DFT results

We ran DD-PBE0 on HSE06 geometries on the Fe_Ga defect in wurtzite GaN (charge 0, spin 5/2, about C3v symmetry, nucleus: Ga with 4 N at 1.95 to 1.96 Å, 5.18 Å from the atom with the most spin) and found that its nuclear quadrupole coupling constant (NQCC) of gallium-69 is 2.10 MHz and its spin-up minus spin-down electron count in the atom's Voronoi cell is 0.000 electrons.